Calculations on In8O8STe3 in P4/mmm with DFT-PBEsol yield a density of 7.186 g/cm3, an average distance from each atom to its closest neighbor of 2.387 angstrom, a length of lattice vector a of 3.818 angstrom, a length of lattice vector c of 23.17 angstrom and an average distance from the In site to its 4 nearest neighbors of 2.176 angstrom.
Calculations on a sheet of SnSe with DFT-HSE06 yield a calculated lowest direct bandgap of 1.159 eV.
With GFN1-xTB (tight binding), we obtain for ordered NbS₁.₅Se₀.₅ in P3m1 (-2% isotropic strain within the (0001) plane) a volume per atom of 16.0 A^3/atom.
Calculations on Ga5AlSb6 in P3m1 (at 1.5 GPa) with DFT-PBE yield a volume per atom of 29.1 A^3/atom.
When Na2S4 (I-42d) is measured, the formation enthalpy is -410 kJ/mol (298.15 K). Calculations on Na1 S2 in P3̄m1 with PBE+D3(BJ) yield a ΔE_f of 0.07 eV per atom.
With rigid-ion Morse (force field), we obtain for Ba1 O6 Sr1 Ti2 in P4/mmm (+0.75% uniaxial strain parallel to [001]) a volume per atom of 12.5 A^3/atom.
With PBE+SOC, we obtain for ordered Si₀.₅Ge₀.₅ in P6₃/mmc (remark: doubtful) a D(E) averaged from about 0.2 eV below to about 0.2 eV above E_F of 0.344 states/eV per atom and a mean Fermi velocity ⟨v_F⟩ of 11.64 10⁵ m/s.
With DFT (LDA), we obtain for AgGa4 in P-6m2 a D(E) averaged from about 0.2 eV below to about 0.2 eV above E_F of 0.322 states/eV per atom.